First-principles data

1. Zr adatom on Al(110): r²SCAN+rVV10 (remark: this method missed its lab check on metal adatoms; one such structure, met by chance) E$_{ads}$ (free-atom reference) after it has entered or rearranged the surface -6.699 eV